Calculated properties

| crystal | symmetry | method | lowest optical phonon frequency at Γ (imaginary shown as negative) [cm⁻¹] |
|---|---|---|---|
| Sc2NiGa | #123 | HSE06 | 91.40 |
| KAgAsCl6 | #5 | PBEsol | 28.45 |